First-principles data

## Cd1 Ni2 O4 (I41/a), point defect Li(Cd), 1 in 4
DFT-r2SCAN results
density of states within about 0.4 eV of the Fermi level: 0.216 states/eV per atom
spin polarisation near the Fermi level: 99.78 %
net spin moment of the cell: 7 μB
largest spin moment on one atom: 0.814 μB

## C2 Ca1 K2 O6 (R-3m)
DFT-PBE results
theoretical widest gap near the Fermi level: 4.385 eV
theoretical gap between filled and empty levels: 4.385 eV

## Al5 Rh2 Ru3 (C2/m)
SevenNet-l3i5 (machine-learned potential) results
bulk modulus: 200 GPa

## HZO (HfZrO4) (Pc), (010) surface plane, 5.2 Å film
DFT-PBEsol results
ionization potential: 7.34 eV

## Hf1 Se2 Te2 Zr1 (P-3m1)
vdW-DF results
remark: doubtful
density of states within about 0.4 eV of the Fermi level: 0.255 states/eV per atom

## Al1 As2 In3 P2 (Fmm2)
DFT-PBEsol results
formation energy: -0.27 eV/atom

## Cd2PbO4 (I4/mmm)
DFT-PBEsol results
remark: doubtful: it includes the strain energy of another functional's geometry
formation energy: -0.64 eV/atom

## Li1 Na1 Nb2 O6 (R3), point defect V(Li)[0], 40-atom cell, from the pure elements
DFT-PBE results
remark: doubtful: it includes the strain energy of another functional's geometry
formation energy: 4.98 eV